| Crystal | Space group | System | expt. | Functional | Electron affinity [eV] |
|---|---|---|---|---|---|
| (0 0 1)-oriented B1 OZn surface | - | 6.5 Å thick | OZn (P63mc): electron affinity = 4.2 eV (approximate value) | HSE06@PBE | 4.3 |
| (0 1 0)-oriented CdHgTe3Zn surface | Imm2, no. 44 | 9.0 Å thick | - | DFT-PBEsol | 3.9 |